Calculated properties

| Crystal | Space group | Theory | Result |
|---|---|---|---|
| MgRh4Zn2Sn | R-3m | DFT (r2SCAN) | first-neighbor distance r(Rh–Zn) 2.58 angstrom; first-neighbor distance r(Rh–Sn) 2.63 angstrom; first-neighbor distance r(Mg–Rh) 2.67 angstrom |
| LiO₆PtY₂ | P2₁/c | DFT (r2SCAN) | first-neighbor distance r(Pt–O) 1.97 angstrom; first-neighbor distance r(Li–O) 2.02 angstrom; first-neighbor distance r(Y–O) 2.25 angstrom |
| IrRu | Pmma | DFT (r2SCAN) | dNN(Ru–Ru) 2.66 angstrom; first-neighbor distance r(Ru–Ir) 2.67 angstrom |
| F₈KNpRb₂ | I-4m2 | r2SCAN+U | first-neighbor distance r(Np–F) 2.19 angstrom; first-neighbor distance r(K–F) 2.75 angstrom; first-neighbor distance r(Rb–F) 2.78 angstrom |
| Be₂F₈Fr₃ | R-3m | DFT (r2SCAN) | first-neighbor distance r(Be–F) 1.54 angstrom; first-neighbor distance r(Fr–F) 3.08 angstrom |
| Pd₃Pt₄Zn | C2/m | DFT (r2SCAN) | first-neighbor distance r(Pt–Zn) 2.68 angstrom; dNN(Pd–Pd) 2.73 angstrom; first-neighbor distance r(Pd–Zn) 2.74 angstrom; dNN(Pt–Pt) 2.74 angstrom |
| CuGdS₂ | P2₁/c | DFT (r2SCAN) | first-neighbor distance r(Cu–S) 2.30 angstrom; first-neighbor distance r(Gd–S) 2.78 angstrom |
| GaPt₃Ti₂ | P2/m | DFT (r2SCAN) | first-neighbor distance r(Pt–Ga) 2.62 angstrom; dNN(Ti–Ti) 2.68 angstrom |